Simulation summary

## MoO$_2$Br$_2$ adsorbed on the Mo(110) surface precovered with 23.2 × 10^14 B atoms/cm², supercell area of 1.12 nm²
optB88-vdW//rev-vdW-DF2 results
remark: the same calculation in rev-vdW-DF2 missed its lab check on clean surfaces; a ligand has nearly left the adsorbed molecule; it may split as it lands
adsorption energy difference from the bare surface (positive if weaker): 3.36 eV

## atomic O adsorbed on Rh(111) precovered with 1.9 (MeCp) per nm², supercell area of 1.57 nm²
RPBE//rev-vdW-DF2 results
remark: the same calculation in rev-vdW-DF2 missed its lab check on clean surfaces; the clean surface's cell may differ in width
adsorption energy difference from the bare surface (positive if weaker): -0.04 eV

## NH$_3$ adsorbed on the (0001) surface of Ru precovered with 1.9 Me-amd per nm², 1.59 nm² cell, Me-amd: N,N'-dimethylacetamidinate
optB88-vdW//rev-vdW-DF2 results
remark: the same calculation in rev-vdW-DF2 missed its lab check on clean surfaces; the clean surface's cell may differ in width
adsorption energy difference from the bare surface (positive if weaker): 0.21 eV